Relaxed structures from a DFT study of these cases:
- a Ga vacancy with added 2 H near the interface of Si3N4 on the polar faces of Al0.25Ga0.75N
- a Ga vacancy near the interface of Si3N4 on the polar faces of Al0.25Ga0.75N

They can include metastable forms and reference structures, such as a clean host or a free molecule. Learned potentials proposed many of the starting structures, and made any amorphous part.

A periodic cell (Al20Ga54H23N146Si50, charge +2, net moment 1 μB), relaxed in r2SCAN:
293
Lattice="11.4786 0 0 -0.4415 11.4701 0 -0.3003 -0.2072 23.7841" pbc="T T T"
H 7.303 10.347 0.02
N 10.195 1.198 0.476
N 0.038 6.627 0.539
N 9.17 4.403 0.67
N 6.984 1.981 0.768
N 3.828 2.713 0.83
N 0.75 3.516 0.83
N 6.083 5.025 0.76
N 2.116 8.899 0.847
N 10.557 9.675 0.838
N 4.298 11.081 0.771
N 3.098 5.799 0.932
N 8.3 7.364 0.915
N 5.232 8.041 0.889
N 1.632 0.405 0.964
N 7.47 10.43 1.012
Ga 8.734 2.496 1.224
Al 0.403 1.678 1.343
Ga 10.134 7.845 1.318
Al 9.25 10.969 1.317
Ga 6.527 0.282 1.409
Ga 3.359 0.893 1.43
Ga 5.683 3.186 1.387
Ga 2.576 4.094 1.448
Ga 10.947 4.859 1.384
Ga 7.827 5.56 1.428
Al 4.758 6.267 1.436
Ga 1.793 7.043 1.357
Al 0.833 10.18 1.423
Ga 6.974 8.632 1.507
Ga 3.899 9.331 1.482
N 8.779 2.508 3.237
N 0.355 1.752 3.259
N 5.655 3.31 3.347
N 10.958 4.826 3.294
N 7.813 5.526 3.349
N 10.091 7.822 3.304
N 9.227 10.92 3.263
N 6.514 0.206 3.359
N 3.485 0.948 3.378
N 2.573 4.05 3.398
N 4.819 6.322 3.361
N 1.738 7.104 3.357
N 6.931 8.606 3.419
N 3.889 9.317 3.411
N 0.833 10.063 3.363
Ga 1.681 0.454 3.902
Ga 10.096 1.258 3.916
Ga 6.99 2.008 3.922
Ga 9.195 4.278 3.936
Al 3.043 5.819 3.913
Ga 8.293 7.32 3.93
Ga 10.524 9.612 3.886
Ga 7.423 10.421 3.937
Ga 3.899 2.748 3.979
Ga 0.806 3.51 3.955
Al 6.075 5.044 3.958
Ga -0.018 6.576 3.951
Al 5.206 8.07 3.998
Al 2.141 8.839 3.986
Ga 4.335 11.138 4.025
N 6.087 5.024 5.846
N 2.999 5.834 5.844
N 1.706 0.473 5.879
N 10.101 1.271 5.864
N 6.987 1.95 5.901
N 3.896 2.745 5.927
N 0.788 3.518 5.914
N 9.251 4.304 5.893
N 0.005 6.494 5.893
N 8.277 7.324 5.855
N 5.191 8.118 5.883
N 2.175 8.836 5.888
N 7.39 10.446 5.886
N 10.539 9.684 6.034
N 4.359 11.122 5.983
Al 6.53 0.21 6.526
Ga 8.752 2.515 6.51
Ga 5.664 3.248 6.531
Ga 2.575 4.044 6.519
Al 10.997 4.752 6.519
Ga 7.837 5.523 6.491
Ga 4.77 6.309 6.512
Al 1.73 7.08 6.489
Ga 10.043 7.577 6.499
Ga 6.969 8.636 6.496
Al 3.907 9.353 6.521
Ga 0.933 10.175 6.523
Ga 9.122 11.018 6.472
Ga 3.464 0.97 6.562
Ga 0.392 1.73 6.561
H 10.391 9.386 7.027
N 6.527 0.209 8.436
N 11.005 4.772 8.414
N 7.81 5.536 8.424
N 1.732 7.09 8.381
N 10.074 7.807 8.353
N 6.94 8.617 8.438
N 3.928 9.32 8.415
N 9.039 11.075 8.39
N 3.422 0.994 8.533
N 0.426 1.69 8.538
N 8.763 2.5 8.457
N 5.631 3.272 8.495
N 2.616 3.997 8.488
N 4.823 6.305 8.478
N 0.938 10.206 8.495
H 0.016 9.865 8.787
Ga 9.205 4.324 9.018
Al 6.104 5.024 9.049
Ga -0.057 6.63 9
Ga 8.34 7.367 8.982
Al 5.226 8.077 9.025
Ga 10.112 1.254 9.143
Ga 6.985 1.991 9.088
Al 3.904 2.748 9.101
Ga 0.846 3.516 9.132
Ga 3.019 5.804 9.088
Ga 2.181 8.829 9.132
Ga 7.402 10.379 9.104
Ga 4.306 11.125 9.069
Al 1.726 0.468 9.199
N 9.202 4.32 10.945
N -0.009 6.658 10.931
N 8.35 7.393 10.899
N 5.216 8.083 10.916
N 3.91 2.761 11.011
N 6.135 5.005 10.95
N 4.271 11.046 11.014
N 1.688 0.449 11.118
N 10.076 1.294 11.077
N 7.047 1.981 11.065
N 0.824 3.497 11.143
N 2.968 5.836 11.056
N 2.181 8.816 11.099
N 7.448 10.414 11.059
Ga 10.97 4.881 11.513
Ga 10.1 7.899 11.542
Ga 6.472 0.168 11.589
Al 8.79 2.591 11.58
Ga 5.684 3.232 11.617
Ga 7.874 5.633 11.566
Ga 4.793 6.274 11.554
Ga 6.992 8.597 11.555
Al 3.94 9.264 11.612
Ga 3.489 0.962 11.719
Al 0.357 1.709 11.679
Al 1.67 7.079 11.675
N 10.565 9.786 11.704
Ga 2.613 4.045 11.753
Ga 9.101 11.067 11.857
Ga 1.002 10.137 11.973
H 3.716 1.129 13.296
H 0.235 1.54 13.258
N 6.117 0.025 13.425
N 8.934 2.961 13.389
N 10.789 5.219 13.443
N 6.977 8.293 13.444
N 8.075 5.792 13.491
N 4.998 6.116 13.464
N 9.993 7.81 13.46
N 1.413 7.146 13.558
N 4.069 8.693 13.563
N 2.996 4.246 13.7
N 9.03 0.02 13.834
N 5.592 3.148 13.751
H 6.576 3.387 13.938
H -0.026 4.548 13.86
Si 9.145 4.583 13.933
N 1.623 9.835 13.862
Si 8.39 7.437 14.003
H 4.269 9.629 13.956
Si -0.206 6.85 14.115
Si 5.494 7.635 14.051
Si 4.624 4.662 14.246
H 0.452 2.684 14.293
Si 2.407 8.339 14.34
Si 5.643 1.353 14.449
H 9.338 10.995 14.378
Si 6.969 11.196 14.501
Si 8.844 1.745 14.58
N 0.541 3.429 15
Si 0.909 10.611 15.133
N 7.271 1.399 15.165
Si 2.132 3.964 15.171
N 1.534 0.821 15.37
N 10.681 10.662 15.537
N 9.195 4.341 15.602
N 3.323 2.808 15.742
N 8.472 7.885 15.704
N 4.664 0.515 15.759
N 10.105 1.859 15.772
N 5.695 7.665 15.759
N 6.584 10.189 15.793
N -0.384 6.815 15.864
Si 10.607 3.483 16.036
N 4.739 4.856 15.966
N 2.817 8.046 16.024
Si -0.1 0.822 16.14
Si 3.033 1.19 16.12
H 9.027 5.132 16.21
N 1.954 5.304 16.262
Si 7.04 8.602 16.303
Si 9.804 7.606 16.753
Si 4.384 7.952 16.761
N 1.29 10.037 16.765
Si 5.275 10.889 16.787
H 6.447 2.089 16.937
Si 4.577 3.382 16.869
Si 0.486 5.785 17.019
Si 3.453 5.432 17.069
Si -0.363 10.213 17.164
N 4.243 9.604 17.378
N 11.08 4.233 17.469
Si 2.511 9.178 17.469
N 5.709 2.379 17.586
H 6.815 6.056 17.687
N 2.602 1.38 17.769
N 10.298 8.932 17.797
N -0.131 0.337 17.865
N 9.401 6.45 17.94
N 6.855 0.137 18.034
N 3.491 4.017 18.043
N 4.074 6.723 17.965
N 7.084 8.778 18.012
H 1.946 0.684 18.103
N 0.602 6.77 18.448
H 8.736 2.156 18.531
Si 7.929 6.004 18.647
Si 7.374 10.372 18.741
Si 2.671 2.742 18.802
Si 10.063 3.901 18.912
Si 5.919 1.283 19.027
N 9.649 2.22 18.973
N 8.357 4.439 19.192
Si 10.564 6.527 19.234
N 2.116 8.856 19.194
Si 10.362 0.699 19.28
N 8.981 10.687 19.356
Si 10.109 9.309 19.504
Si 6.505 8.136 19.58
Si 4.281 6.295 19.694
N 4.983 -0.057 19.81
N 1.301 3.037 19.82
Si 1.606 7.279 19.803
N 10.933 4.991 19.933
N 3.829 2.307 19.96
N 5.422 4.909 20.009
N 2.567 5.867 20.121
N 7.498 6.868 20.102
N 4.897 7.937 20.136
N 6.408 2.487 20.234
N 9.896 7.784 20.178
N 6.644 9.765 20.177
N 2.143 0.333 20.341
Si 7.116 4.056 20.294
Si 1.719 10.076 20.431
Si 1.126 4.664 20.472
N -0.024 9.898 20.452
Si 3.774 0.747 20.646
Si 4.9 3.377 20.616
Si 4.783 9.745 20.664
Si 1.126 1.6 20.905
N 10.988 0.941 20.994
H -0.385 10.71 20.97
Si 8.692 7.381 21.329
N 0.706 7.374 21.417
H 0.168 8.241 21.379
N 3.135 9.892 21.528
Si 7.259 10.101 21.777
N 8.365 0.29 22.011
N 7.344 4.333 22.031
N 0.776 4.833 22.184
N 9.546 6.034 22.215
N 8.203 8.752 22.185
H 7.56 0.839 22.337
N 4.069 0.951 22.323
N 4.501 3.655 22.265
N 5.529 10.157 22.265
Si 9.804 1.26 22.37
N 1.665 2.296 22.391
N 10.106 3.038 22.373
H 5.465 6.147 22.388
Si -0.164 6.244 22.499
Si 8.955 4.408 22.682
Si 5.759 4.758 22.793
Si 4.046 10.837 22.807
Si 3.419 2.418 22.895
Si 0.368 3.351 22.891
H 1.88 8.689 23.608
H 10.209 9.452 23.597
H 7.951 7.311 23.686
H 4.951 7.889 23.652

A periodic cell (Al20Ga54H23N146Si50, charge +1), relaxed in r2SCAN:
293
Lattice="11.4786 0 0 -0.4415 11.4701 0 -0.3003 -0.2072 23.7841" pbc="T T T"
H 7.303 10.355 0.017
N 10.195 1.196 0.477
N 0.037 6.628 0.539
N 9.17 4.402 0.669
N 6.984 1.98 0.769
N 3.827 2.712 0.829
N 0.749 3.515 0.83
N 6.083 5.024 0.757
N 2.115 8.901 0.848
N 10.557 9.677 0.837
N 4.299 11.08 0.772
N 3.098 5.799 0.933
N 8.301 7.366 0.913
N 5.232 8.041 0.887
N 1.632 0.405 0.963
N 7.471 10.431 1.009
Ga 8.734 2.495 1.23
Al 0.402 1.677 1.348
Ga 10.134 7.849 1.326
Al 9.25 10.969 1.323
Ga 6.527 0.281 1.415
Ga 3.359 0.892 1.433
Ga 5.683 3.187 1.39
Ga 2.575 4.09 1.45
Ga 10.945 4.859 1.385
Ga 7.828 5.562 1.428
Al 4.762 6.268 1.436
Ga 1.79 7.046 1.359
Al 0.829 10.181 1.432
Ga 6.975 8.635 1.509
Ga 3.899 9.331 1.486
N 8.781 2.509 3.237
N 0.356 1.752 3.26
N 5.656 3.313 3.346
N 10.959 4.827 3.292
N 7.814 5.529 3.345
N 10.093 7.828 3.305
N 9.228 10.923 3.26
N 6.516 0.209 3.359
N 3.484 0.95 3.378
N 2.574 4.054 3.396
N 4.82 6.325 3.357
N 1.742 7.107 3.352
N 6.932 8.611 3.417
N 3.889 9.32 3.41
N 0.829 10.065 3.366
Ga 1.68 0.455 3.915
Ga 10.095 1.256 3.928
Ga 6.992 2.011 3.931
Ga 9.196 4.281 3.942
Al 3.045 5.822 3.921
Ga 8.294 7.324 3.933
Ga 10.518 9.62 3.914
Ga 3.9 2.75 3.984
Ga 0.806 3.511 3.96
Al 6.078 5.047 3.962
Ga -0.017 6.578 3.952
Al 5.209 8.075 4.002
Al 2.14 8.843 3.991
Ga 7.429 10.426 3.95
Ga 4.337 11.142 4.031
N 6.091 5.03 5.846
N 3.005 5.839 5.844
N 1.705 0.472 5.883
N 10.102 1.275 5.867
N 6.989 1.956 5.901
N 3.898 2.749 5.925
N 0.791 3.521 5.913
N 9.254 4.31 5.892
N 0.014 6.493 5.885
N 8.282 7.331 5.851
N 5.194 8.125 5.882
N 2.179 8.84 5.888
N 7.394 10.454 5.888
N 10.545 9.671 6.021
N 4.36 11.127 5.983
Al 6.533 0.215 6.538
Ga 8.755 2.522 6.524
Ga 5.667 3.254 6.538
Ga 2.577 4.048 6.526
Al 11 4.758 6.523
Ga 7.844 5.535 6.498
Ga 4.776 6.317 6.518
Al 1.734 7.085 6.493
Ga 10.058 7.594 6.491
Ga 6.976 8.645 6.504
Al 3.909 9.359 6.527
Ga 0.926 10.171 6.536
Ga 9.108 11.042 6.547
Ga 3.463 0.974 6.571
Ga 0.391 1.732 6.573
H 10.346 9.437 7.023
N 10.075 7.766 8.337
N 6.523 0.217 8.438
N 11.012 4.772 8.415
N 7.811 5.546 8.427
N 1.735 7.097 8.378
N 6.946 8.631 8.439
N 3.927 9.329 8.417
N 9.122 11.015 8.427
N 3.424 1.006 8.534
N 0.427 1.698 8.539
N 8.764 2.52 8.461
N 5.631 3.282 8.495
N 2.619 4.007 8.487
N 4.829 6.318 8.477
N 0.941 10.215 8.498
H 0.004 9.923 8.801
Ga 9.208 4.329 9.021
Al 6.107 5.033 9.049
Ga -0.051 6.629 9.005
Ga 8.345 7.383 8.983
Al 5.234 8.094 9.029
Ga 10.097 1.212 9.128
Ga 6.991 1.995 9.089
Al 3.905 2.76 9.107
Ga 0.848 3.515 9.136
Ga 3.024 5.816 9.09
Ga 2.176 8.838 9.137
Ga 7.463 10.409 9.088
Ga 4.314 11.136 9.072
Al 1.726 0.479 9.203
N 6.142 5.016 10.946
N -0.007 6.672 10.935
N 8.358 7.41 10.901
N 5.22 8.098 10.919
N 3.913 2.78 11.012
N 9.205 4.332 10.951
N 2.974 5.857 11.047
N 4.272 11.059 11.015
N 1.704 0.475 11.123
N 10.078 1.315 11.068
N 7.047 1.991 11.065
N 0.828 3.512 11.139
N 2.182 8.829 11.101
N 7.451 10.427 11.053
Ga 10.977 4.894 11.506
Ga 10.114 7.957 11.53
Ga 6.998 8.618 11.549
Ga 6.483 0.172 11.586
Al 8.793 2.594 11.576
Ga 5.686 3.244 11.625
Ga 7.882 5.649 11.55
Ga 4.798 6.285 11.551
Al 3.937 9.278 11.611
Ga 3.498 0.982 11.714
Al 0.355 1.723 11.67
Al 1.673 7.094 11.671
N 10.573 9.809 11.655
Ga 2.611 4.071 11.774
Ga 9.142 11.051 11.805
Ga 0.958 10.147 11.945
H 0.233 1.549 13.25
H 3.801 1.164 13.305
N 6.098 0.006 13.42
N 8.927 2.963 13.39
N 10.807 5.201 13.444
N 9.984 7.746 13.45
N 6.978 8.299 13.445
N 8.093 5.8 13.488
N 5.033 6.111 13.459
N 1.406 7.166 13.556
N 4.071 8.69 13.565
N 5.578 3.155 13.729
N 2.967 4.296 13.673
N 9.008 0.033 13.832
H 6.554 3.386 13.948
H -0.01 4.522 13.854
Si 9.16 4.576 13.93
N 1.635 9.85 13.861
Si 8.381 7.445 14.01
Si 5.497 7.633 14.048
H 4.275 9.627 13.955
Si -0.194 6.825 14.118
Si 4.584 4.659 14.224
H 0.45 2.661 14.297
Si 2.404 8.353 14.333
Si 5.578 1.343 14.423
H 9.317 11 14.356
Si 6.951 11.205 14.497
Si 8.82 1.741 14.575
N 0.55 3.404 15.007
N 7.233 1.407 15.145
Si 2.161 3.926 15.138
Si 0.907 10.61 15.131
N 1.518 0.817 15.378
N 10.677 10.646 15.539
N 9.207 4.345 15.6
N 3.352 2.764 15.717
N 8.475 7.893 15.706
N 4.645 0.476 15.766
N 10.086 1.851 15.774
N 5.698 7.661 15.76
N 6.578 10.19 15.792
N -0.381 6.802 15.868
Si 10.613 3.469 16.031
N 4.72 4.844 15.954
N 2.817 8.046 16.021
Si -0.113 0.813 16.134
Si 3.016 1.187 16.138
H 9.05 5.137 16.208
N 1.952 5.275 16.255
Si 7.037 8.607 16.3
Si 4.547 3.356 16.848
Si 9.809 7.6 16.751
Si 4.383 7.935 16.761
N 1.29 10.034 16.771
Si 5.264 10.88 16.781
H 6.418 2.065 16.919
Si 0.495 5.762 17.014
Si 3.449 5.407 17.062
Si -0.364 10.208 17.163
N 4.244 9.586 17.388
N 11.074 4.219 17.472
Si 2.51 9.169 17.468
N 5.693 2.365 17.58
H 6.81 6.051 17.687
N 2.591 1.363 17.786
N 10.303 8.923 17.8
N -0.149 0.327 17.863
N 9.397 6.444 17.938
N 6.852 0.128 18.034
N 4.065 6.708 17.961
N 7.084 8.773 18.012
N 3.491 4.011 18.053
H 1.998 0.64 18.166
N 0.604 6.754 18.448
H 8.741 2.146 18.511
Si 7.926 5.998 18.645
Si 7.37 10.367 18.74
Si 2.667 2.738 18.796
Si 10.059 3.89 18.91
Si 5.915 1.28 19.015
N 9.639 2.212 18.983
N 8.354 4.434 19.193
Si 10.562 6.52 19.227
N 2.111 8.848 19.198
Si 10.357 0.69 19.279
N 8.976 10.676 19.363
Si 10.108 9.302 19.504
Si 6.501 8.13 19.576
Si 4.276 6.283 19.685
N 4.977 -0.062 19.811
N 1.294 3.031 19.823
Si 1.605 7.27 19.803
N 10.929 4.985 19.933
N 3.812 2.305 19.974
N 5.423 4.906 20.017
N 2.564 5.861 20.13
N 7.497 6.864 20.1
N 4.894 7.928 20.131
N 6.399 2.482 20.229
N 9.896 7.775 20.176
N 6.638 9.758 20.176
Si 7.109 4.05 20.291
N 2.139 0.322 20.357
Si 1.716 10.066 20.438
Si 1.125 4.657 20.471
N -0.029 9.89 20.458
Si 3.771 0.744 20.648
Si 4.893 3.373 20.611
Si 4.78 9.739 20.662
Si 1.123 1.596 20.906
N 10.985 0.935 20.997
H -0.388 10.705 20.972
Si 8.69 7.375 21.326
N 0.703 7.37 21.419
H 0.164 8.236 21.38
N 3.134 9.88 21.533
Si 7.257 10.094 21.775
N 8.363 0.283 22.014
N 7.344 4.325 22.029
N 0.772 4.829 22.184
N 9.544 6.028 22.214
N 8.203 8.746 22.182
H 7.558 0.832 22.34
N 4.069 0.944 22.326
N 4.501 3.65 22.265
N 5.528 10.15 22.265
Si 9.803 1.254 22.371
N 1.664 2.292 22.393
N 10.105 3.033 22.373
H 5.467 6.144 22.388
Si -0.167 6.241 22.5
Si 8.954 4.402 22.681
Si 5.759 4.753 22.789
Si 4.046 10.83 22.808
Si 3.419 2.413 22.893
Si 0.366 3.346 22.892
H 4.951 7.892 23.65
H 1.878 8.694 23.609
H 10.211 9.454 23.596
H 7.954 7.316 23.685

A periodic cell (Al20Ga54H23N146Si50, net moment 1 μB), relaxed in r2SCAN:
293
Lattice="11.4786 0 0 -0.4415 11.4701 0 -0.3003 -0.2072 23.7841" pbc="T T T"
H 7.26 10.325 0.016
N 10.197 1.201 0.473
N 0.041 6.631 0.541
N 9.173 4.407 0.68
N 6.989 1.98 0.778
N 3.832 2.716 0.838
N 0.75 3.522 0.839
N 6.089 5.026 0.77
N 2.125 8.898 0.835
N 10.561 9.68 0.814
N 4.304 11.082 0.778
N 1.636 0.417 0.94
N 3.102 5.803 0.939
N 8.301 7.369 0.916
N 5.24 8.041 0.903
N 7.465 10.424 0.999
Ga 8.739 2.496 1.245
Ga 10.137 7.857 1.328
Al 9.248 10.967 1.308
Ga 6.536 0.28 1.427
Ga 3.359 0.894 1.438
Al 0.404 1.678 1.353
Ga 5.689 3.186 1.4
Ga 10.95 4.869 1.4
Ga 7.834 5.569 1.445
Al 4.762 6.269 1.449
Ga 1.793 7.048 1.368
Al 0.839 10.188 1.407
Ga 2.578 4.097 1.459
Ga 6.983 8.634 1.534
Ga 3.901 9.331 1.491
N 9.226 10.934 3.223
N 0.356 1.752 3.266
N 8.79 2.508 3.251
N 10.963 4.838 3.309
N 10.099 7.837 3.287
N 0.86 10.074 3.318
N 6.527 0.204 3.371
N 3.492 0.952 3.382
N 5.662 3.315 3.357
N 2.575 4.054 3.405
N 7.822 5.537 3.364
N 4.822 6.326 3.37
N 1.738 7.109 3.364
N 6.942 8.612 3.439
N 3.897 9.319 3.415
Ga 1.684 0.446 3.913
Ga 10.097 1.234 3.946
Ga 6.999 2.008 3.939
Al 3.041 5.826 3.925
Ga 10.542 9.649 3.923
Ga 3.902 2.751 3.989
Ga 0.804 3.511 3.967
Ga 9.2 4.277 3.952
Al 6.084 5.051 3.972
Ga -0.03 6.6 3.977
Ga 8.319 7.336 3.959
Al 5.214 8.077 4.012
Al 2.138 8.853 3.986
Ga 7.457 10.431 3.971
Ga 4.346 11.142 4.036
N 1.696 0.461 5.883
N 10.101 1.215 5.89
N 6.991 1.95 5.909
N 3.895 2.747 5.932
N 0.776 3.535 5.922
N 9.252 4.289 5.902
N 6.099 5.035 5.857
N 2.996 5.841 5.851
N -0.026 6.543 5.926
N 8.316 7.345 5.89
N 5.186 8.126 5.892
N 2.166 8.847 5.888
N 10.536 9.637 5.874
N 7.423 10.446 5.913
N 4.37 11.126 5.988
Al 6.555 0.202 6.543
Ga 8.77 2.48 6.527
Ga 5.671 3.25 6.537
Ga 2.568 4.047 6.524
Al 10.982 4.791 6.517
Ga 7.868 5.543 6.489
Ga 4.773 6.317 6.517
Al 1.72 7.095 6.485
Ga 10.1 7.849 6.458
Ga 6.974 8.645 6.501
Al 3.892 9.364 6.525
Ga 0.83 10.143 6.506
Ga 3.455 0.961 6.565
Ga 0.379 1.727 6.565
Ga 9.214 10.903 6.598
N 6.533 0.206 8.446
N 10.991 4.791 8.417
N 7.812 5.529 8.427
N 1.723 7.104 8.381
N 10.045 7.777 8.39
N 6.934 8.626 8.447
N 3.911 9.331 8.419
N 3.429 1.008 8.531
N 0.418 1.699 8.539
N 8.769 2.496 8.468
N 5.63 3.278 8.496
N 2.608 4.009 8.488
N 4.823 6.316 8.48
N 0.931 10.227 8.482
N 9.212 10.897 8.493
H 10.135 8.749 8.703
H -0.031 10.058 8.791
Ga 9.198 4.297 9.027
Al 6.098 5.023 9.049
Ga -0.027 6.59 9.02
Ga 8.253 7.328 9.001
Al 5.217 8.097 9.028
Ga 10.087 1.155 9.115
Ga 6.991 1.987 9.09
Al 3.901 2.761 9.103
Ga 0.835 3.511 9.13
Ga 3.02 5.815 9.09
Ga 2.158 8.853 9.132
Ga 7.489 10.413 9.088
Ga 4.319 11.138 9.069
Al 1.732 0.489 9.183
N 6.129 5.013 10.947
N -0.015 6.665 10.941
N 8.344 7.397 10.909
N 5.211 8.095 10.918
N 3.902 2.777 11.006
N 9.197 4.327 10.955
N 2.961 5.856 11.041
N 4.263 11.058 11.015
N 1.687 0.458 11.107
N 10.069 1.297 11.072
N 7.04 1.99 11.069
N 0.817 3.506 11.135
N 2.174 8.829 11.101
N 7.438 10.424 11.069
Ga 10.969 4.877 11.523
Ga 6.467 0.176 11.594
Al 8.789 2.588 11.578
Ga 5.673 3.238 11.63
Ga 7.863 5.63 11.58
Ga 4.784 6.282 11.559
Ga 10.093 7.899 11.571
Ga 6.984 8.615 11.561
Al 3.935 9.277 11.612
Ga 3.484 0.983 11.714
Al 0.347 1.714 11.661
Al 1.672 7.09 11.683
N 10.561 9.787 11.704
Ga 2.602 4.068 11.785
Ga 9.095 11.074 11.843
Ga 0.997 10.153 11.973
H 0.242 1.528 13.242
H 3.724 1.144 13.297
N 6.089 0.032 13.431
N 8.938 2.961 13.392
N 6.979 8.293 13.45
N 10.802 5.217 13.453
N 8.084 5.79 13.498
N 5.011 6.12 13.458
N 9.991 7.808 13.478
N 1.399 7.179 13.556
N 4.068 8.701 13.565
N 5.569 3.159 13.728
N 2.949 4.292 13.661
N 9.006 0.03 13.842
H 6.542 3.405 13.945
H -0.01 4.546 13.872
Si 9.153 4.58 13.936
N 1.63 9.859 13.866
Si 8.386 7.434 14.01
Si 5.492 7.628 14.048
H 4.272 9.637 13.956
Si -0.201 6.851 14.122
Si 4.553 4.669 14.215
H 0.442 2.661 14.297
Si 2.403 8.354 14.338
H 9.31 10.999 14.381
Si 5.587 1.364 14.454
Si 6.941 11.215 14.507
Si 8.823 1.751 14.587
N 0.549 3.401 15.006
Si 2.171 3.91 15.124
Si 0.907 10.619 15.141
N 7.241 1.415 15.164
N 1.519 0.822 15.393
N 10.675 10.654 15.545
N 9.206 4.337 15.604
N 3.37 2.75 15.712
N 8.469 7.882 15.713
N 4.65 0.474 15.781
N 10.089 1.852 15.783
N 5.692 7.666 15.761
N 6.58 10.193 15.797
N 4.706 4.849 15.949
N -0.383 6.808 15.871
Si 10.618 3.471 16.033
N 2.811 8.05 16.023
Si -0.108 0.819 16.147
Si 3.02 1.192 16.155
H 9.043 5.128 16.214
N 1.947 5.266 16.25
Si 7.035 8.606 16.301
Si 4.538 3.358 16.846
Si 9.805 7.6 16.755
Si 4.377 7.937 16.761
N 1.287 10.035 16.776
Si 5.261 10.877 16.79
H 6.421 2.079 16.931
Si 0.499 5.763 17.012
Si 3.441 5.407 17.059
Si -0.367 10.21 17.169
N 4.246 9.583 17.399
N 11.073 4.221 17.474
Si 2.511 9.171 17.47
N 5.695 2.379 17.589
H 6.811 6.054 17.693
N 2.591 1.365 17.8
N 10.297 8.926 17.804
N -0.15 0.328 17.872
N 9.397 6.445 17.943
N 6.852 0.133 18.04
N 4.058 6.709 17.962
N 7.085 8.777 18.014
N 3.489 4.017 18.059
H 2.033 0.628 18.205
N 0.605 6.757 18.448
H 8.743 2.148 18.512
Si 7.926 6 18.65
Si 7.37 10.37 18.743
Si 2.668 2.746 18.801
Si 10.06 3.894 18.914
Si 5.915 1.289 19.017
N 9.64 2.215 18.988
N 8.353 4.437 19.199
Si 10.566 6.52 19.229
N 2.109 8.853 19.203
Si 10.357 0.694 19.288
N 8.976 10.679 19.37
Si 10.107 9.304 19.508
Si 6.5 8.133 19.578
Si 4.274 6.285 19.684
N 4.976 -0.053 19.815
N 1.291 3.035 19.827
Si 1.604 7.273 19.805
N 10.927 4.987 19.937
N 3.806 2.314 19.988
N 5.423 4.912 20.024
N 2.563 5.866 20.136
N 7.497 6.869 20.104
N 4.893 7.931 20.133
N 6.398 2.487 20.237
N 9.899 7.776 20.178
N 6.637 9.762 20.179
Si 7.109 4.055 20.299
N 2.14 0.325 20.369
Si 1.717 10.07 20.445
Si 1.122 4.66 20.476
N -0.029 9.895 20.462
Si 4.893 3.38 20.619
Si 3.772 0.752 20.656
Si 4.78 9.745 20.664
Si 1.125 1.603 20.913
N 10.985 0.941 21.003
H -0.388 10.711 20.975
Si 8.693 7.378 21.328
N 0.704 7.374 21.423
H 0.163 8.239 21.383
N 3.137 9.884 21.537
Si 7.26 10.101 21.777
N 8.364 0.29 22.016
N 7.346 4.329 22.038
N 0.772 4.834 22.188
N 9.545 6.034 22.22
N 8.206 8.753 22.178
N 4.071 0.949 22.334
N 4.506 3.655 22.274
N 5.53 10.156 22.266
H 7.561 0.833 22.358
Si 9.804 1.262 22.38
N 1.667 2.302 22.398
N 10.107 3.041 22.379
H 5.469 6.146 22.4
Si -0.165 6.246 22.507
Si 8.956 4.408 22.692
Si 5.763 4.756 22.803
Si 4.049 10.835 22.816
Si 3.421 2.419 22.902
Si 0.369 3.354 22.901
H 1.901 8.672 23.597
H 10.208 9.449 23.574
H 7.943 7.315 23.689
H 4.966 7.889 23.666
